Computed values

| Formula | Space group | Case | Method | Energy relative to the P6/mmm ordering [meV per atom] |
|---|---|---|---|---|
| MgSiB4 | Pmmm | - | RPA@r2SCAN | -9.208 |
| YSiGe | P-6m2 | P-6m2 order with 33% unlike pairs | r2SCAN | 0.858 |